First-principles data

With r²SCAN-D4//ωB97X-D3(BJ), we obtain for the gas-phase ion-pair formation e⁻ + AlCl2(NH2) → AlCl2⁺ + NH2⁻ + e⁻ (remark: not checked against measurements) a thermochemical threshold at 0 K of 11.75 eV.
With CCSD(T)//ωB97X-D3(BJ), we obtain for the gas-phase dissociative electron attachment e⁻ + SiMe3(vinyl) → SiMe2(vinyl) + CH3⁻ (remark: not checked against measurements) a thermochemical threshold at 0 K of 3.81 eV.
With B2GP-PLYP-D3(BJ)//ωB97X-D3(BJ), we obtain for the gas-phase dissociative electron attachment e⁻ + TaMeCl2 → TaCl2 + CH3⁻ (remark: not checked against measurements; a ground state's spin is unsure) a thermochemical threshold at 0 K of 3.07 eV.
Calculations on the gas-phase dissociative electron attachment e⁻ + nPrOH → nPr⁻ + OH (parent molecule: 1-propanol) with CCSD(T)//ωB97X-D3(BJ) (remark: not checked against measurements) yield a thermochemical threshold at 0 K of 3.99 eV.
Calculations on the gas-phase dissociative ionization e⁻ + Nb(O)Me → NbO⁺ + CH3 + 2 e⁻ with PBE0-D3(BJ)//ωB97X-D3(BJ) (remark: not checked against measurements) yield a thermochemical threshold at 0 K of 9.76 eV.
Calculations on the gas-phase ion-pair formation e⁻ + SiMe3(vinyl) → SiMe3⁺ + C2H3⁻ + e⁻ with ωB97M-V//ωB97X-D3(BJ) (remark: not checked against measurements) yield a thermochemical threshold at 0 K of 9.71 eV.
With r²SCAN-D4//ωB97X-D3(BJ), we obtain for dissociative electron attachment to gas-phase CHI yielding H⁻ and CI (remark: not checked against measurements; a ground state's spin is unsure) a thermochemical threshold at 0 K of 2.61 eV.
Calculations on the gas-phase dissociative ionization e⁻ + B(NMe2) → B + NMe2⁺ + 2 e⁻ with B2GP-PLYP-D3(BJ)//ωB97X-D3(BJ) (remark: not checked against measurements; a ground state's spin is unsure; the ion is taken intact, though it has a lower isomer) yield a thermochemical threshold at 0 K of 13.95 eV.
Calculations on the gas-phase dissociative ionization e⁻ + Ru(allyl)Cl(CO) → Ru(allyl)Cl + CO⁺ + 2 e⁻ with ωB97M-V//ωB97X-D3(BJ) (remark: not checked against measurements) yield a thermochemical threshold at 0 K of 15.96 eV.
Calculations on ion-pair production in the gas phase (e + TaCl$_{4}$(OCH$_{2}$CF$_{3}$) → TaCl$_{4}$⁺ + OCH$_{2}$CF$_{3}$⁻ + e) with r²SCAN-D4//ωB97X-D3(BJ) (remark: not checked against measurements) yield a thermochemical threshold at 0 K of 8.65 eV.
With CCSD(T)//ωB97X-D3(BJ), we obtain for the gas-phase ion-pair formation e⁻ + ScS → Sc⁺ + S⁻ + e⁻ (remark: not checked against measurements) a thermochemical threshold at 0 K of 9.33 eV.
With ωB97M-V//ωB97X-D3(BJ), we obtain for the gas-phase dissociative ionization e⁻ + BH2(vinyl) → BH(vinyl)⁺ + H + 2 e⁻ (remark: not checked against measurements) a thermochemical threshold at 0 K of 11.26 eV.
Calculations on the gas-phase dissociative ionization e⁻ + WO(NMe2) → W(NMe2)⁺ + O + 2 e⁻ with PBE0-D3(BJ)//ωB97X-D3(BJ) (remark: not checked against measurements) yield a thermochemical threshold at 0 K of 13.51 eV.
With ωB97M-V//ωB97X-D3(BJ), we obtain for the gas-phase ion-pair formation e⁻ + Mo(C6H6)(CO) → Mo(C6H6)⁻ + CO⁺ + e⁻ (remark: not checked against measurements) a thermochemical threshold at 0 K of 15.66 eV.
With PBE0-D3(BJ)//ωB97X-D3(BJ), we obtain for dissociative electron attachment to gas-phase IrClBr$_{3}$ yielding Br⁻ and IrClBr$_{2}$ (remark: not checked against measurements; a ground state's spin is unsure) a thermochemical threshold at 0 K of -1.41 eV.
Calculations on the gas-phase dissociative ionization e⁻ + BMe(OiPr) → B(OiPr)⁺ + CH3 + 2 e⁻ with r²SCAN-D4//ωB97X-D3(BJ) (remark: not checked against measurements) yield a thermochemical threshold at 0 K of 10.78 eV.
With B2GP-PLYP-D3(BJ)//ωB97X-D3(BJ), we obtain for dissociative electron attachment to gas-phase IrCl(PF3)2 yielding Cl⁻ and Ir(PF3)2 (remark: not checked against measurements) a thermochemical threshold at 0 K of 0.98 eV.
Calculations on the gas-phase dissociative electron attachment e⁻ + PCl2(SH) → PCl2⁻ + SH with B2GP-PLYP-D3(BJ)//ωB97X-D3(BJ) (remark: not checked against measurements) yield a thermochemical threshold at 0 K of 1.03 eV.
With PBE0-D3(BJ)//ωB97X-D3(BJ), we obtain for dissociative electron attachment to gas-phase TiCl$_{3}$Br yielding TiCl$_{2}$Br⁻ + Cl (remark: not checked against measurements) a thermochemical threshold at 0 K of 1.67 eV.
With PBE0-D3(BJ)//ωB97X-D3(BJ), we obtain for the gas-phase dissociative electron attachment e⁻ + SnH3(NEt2) → SnH3⁻ + NEt2 (remark: not checked against measurements) a thermochemical threshold at 0 K of 0.54 eV.
With B2GP-PLYP-D3(BJ)//ωB97X-D3(BJ), we obtain for the gas-phase dissociative electron attachment e⁻ + SiH3(NHtBu) → SiH3 + NHtBu⁻ (remark: not checked against measurements) a thermochemical threshold at 0 K of 3.36 eV.
Calculations on dissociative ionization of gaseous C$_{3}$F$_{8}$ to C$_{2}$F$_{5}$⁺ + CF$_{3}$ + 2e⁻ by electron impact (parent molecule: octafluoropropane) with r²SCAN-D4//ωB97X-D3(BJ) yield a thermochemical threshold at 0 K of 12.90 eV.
With B2GP-PLYP-D3(BJ)//ωB97X-D3(BJ), we obtain for the gas-phase dissociative electron attachment e⁻ + iPrNH2 → iPr⁻ + NH2 (parent molecule: isopropylamine) (remark: not checked against measurements) a thermochemical threshold at 0 K of 3.84 eV.
Calculations on the gas-phase ion-pair formation e⁻ + SnMeEt → SnMe⁺ + C2H5⁻ + e⁻ with ωB97M-V//ωB97X-D3(BJ) (remark: not checked against measurements) yield a thermochemical threshold at 0 K of 9.12 eV.